First-principles data

With PBEsol, we obtain for the (11-20) surface of AlZnScO$_{4}$ (space group R3m) (4.8 Å thick) a mean distance to the closest neighbouring atom of 1.867 angstrom, a separation of the film's two opposite outermost atomic planes of 3.415 angstrom and a shortest interatomic distance of 1.773 angstrom.

Calculations on a 2D sheet of 2H-vanadium(IV) sulfide (4L) with PBE+D3(BJ) yield a mean distance to the closest neighbouring atom of 2.347 angstrom, a vertical height h between the lowest and highest atoms of 20.54 angstrom and an average spacing between neighboring layers of 5.847 angstrom.

Calculations on the (1 0 1) surface of indium(II) telluride-I (11.0 Å thick) with PBE yield a mean distance to the closest neighbouring atom of 2.906 angstrom, a separation of the film's two opposite outermost atomic planes of 9.667 angstrom and a shortest interatomic distance of 2.691 angstrom.

With PBEsol, we obtain for the (001) surface of GeO2 (space group I41/amd) (11.4 Å film) a mean distance to the closest neighbouring atom of 1.885 angstrom, a separation of the film's two opposite outermost atomic planes of 10.09 angstrom and a shortest interatomic distance of 1.868 angstrom.